| formula | space group | system | functional | remark | result |
|---|---|---|---|---|---|
| one Co atom on a freestanding ML h-BN membrane with a tetra-vacancy (B site and its three nearest-neighbour sites empty) | - | - | r2SCAN+rVV10 | this method missed its lab check | binding energy (at its deepest site, against the free atom, positive if bound) 3.07 eV; energy relative to bulk Co (at its deepest site) 1.83 eV; energy relative to an adatom on the pristine sheet (at its deepest site) -2.31 eV |
| the gas-phase reaction NiF2 → NiF + F | - | - | a collision-limit estimate on ωB97M(2)//PBE0-D3(BJ) with Lindemann falloff | not checked against measurements; the program warned about an electronic state | log10 of an upper bound on the rate constant in s⁻¹ (300 °C, in 100 Pa of N2) -31.3 |
| phenol adsorbed on Si(100)-(2×1), with one H on each dimer atom | - | coverage 0.85 × 10¹⁴ cm⁻², molecular state | HSE06-D3//r2SCAN+rVV10 | not checked against measurements | adsorption energy (negative if bound) -0.45 eV |
| gas-phase dissociative ionization e⁻ + Sn(NMe2)4 → Sn(NMe2)3⁺ + NMe2 + 2 e⁻ | - | - | ωB97M-V//ωB97X-D3(BJ) | not checked against measurements | thermochemical threshold energy at 0 K 8.70 eV |
| the gas-phase dissociation TeF6⁺ → TeF5 + F⁺ | - | - | ωB97M-V//ωB97X-D3(BJ) | not checked against measurements | dissociation energy at 0 K 7.08 eV |
| Ir self-diffusion in bulk fcc Ir | - | - | RPBE | the same calculation in r2SCAN missed its lab check | activation energy including any defect formation 4.07 eV |
| amorphous InGaZnO4 | - | Ga atom (bonded to 4 O; 2.81 Å from the defect) at an O vacancy holding one H (charge -1; as H on metal; the missing O was bonded to 2 Ga and 1 Zn; nearest metals In at 2.0 Å, In at 2.1 Å, In at 2.4 Å, Ga at 2.8 Å and Ga at 3.5 Å) | DFT (r2SCAN) | not checked against measurements; a learned potential made the glass; it may ionize in a larger cell; metals trap two of the electrons, and in HSE06 such forms are almost never as stable as charge +1; without the cell's charged background, about 0.2 eV higher per unit of positive charge; with the core hole its sign may differ | initial-state Ga 1s binding-energy shift (relative to its element's mean in the defect-free film) -0.29 eV; initial-state Ga 1s binding-energy shift (relative to the same atom without the defect) -0.46 eV |
| amorphous multicomponent oxide with In, Ga and Zn cations in a mole ratio of 2:1:3 | - | O atom (bonded to 2 In, 1 Ga and 1 Zn; 2.73 Å from the defect) at interstitial H (charge +1; as a hydroxyl; nearest metals Zn at 2.3 Å, Zn at 2.4 Å, Ga at 2.5 Å, In at 2.9 Å and In at 2.9 Å) | LAK on r2SCAN geometries | such values missed their lab check; a learned potential made the glass | quadrupole coupling C_Q of ¹⁷O 3.20 MHz |
| [InCl5(H2O)]2- (solvent: water) | - | singlet state, octahedral geometry | ωB97M-V/SMD//B3LYP-D4 with no outer waters | - | HOMO energy -9.275 eV; LUMO energy (may be a diffuse state) 0.278 eV; continuum solvation energy -701.1 kJ/mol; dipole moment (about the center of mass) 6.62 D |
| Si (Fd-3m) with Al on 3.12% of the Si sites (1.5×10²¹ cm⁻³) | - | periodic array of neutral dopants, at the undoped r2SCAN lattice | DFT (r2SCAN) | not checked against measurements | change from spin-orbit coupling in the Fermi level's depth in the band (undoped host with as many holes in rigid bands) 0.015 eV |
| GaAs | F-43m, No. 216 | (111) ESF | HSE06 on r2SCAN geometries | - | step in an electron's potential energy across the fault (going towards the cation face) 0.004 eV |
| bare W(110) | - | (cyclopentadienyl)tris(dimethylamido)hafnium adsorbed on a full inhibitor layer of acetylacetone (enol) (bound by Hacac → C5H7O2* + ½ H2; 2.7 per nm²), 1.48 nm² cell | transition-state theory on rev-vdW-DF2//r2SCAN+rVV10 | not checked against measurements; with estimated vibrations | log10 of the rate constant of molecular desorption in s⁻¹ (150 °C) 12.3 |